{"formula": "bare Pt(111)", "case": "surface Pt atom (bonded to 9 Pt, and to Mo of the adsorbate; level with the adsorbate-free surface's top heavy atom) beside the adsorbed product of the step MoO2Cl2 → MoO2Cl* + Cl*, coverage 0.94 per nm²", "xc": "r2SCAN+rVV10", "remark": "the program warned about the relaxation's electronic state; the product may have lower forms", "lower end of the Pt–Pt bond-length range [angstrom]": 2.70, "longest Pt-Pt bond distance [angstrom]": 2.82, "Pt(surface)-Mo(adsorbate) bond distance [angstrom]": 3.17}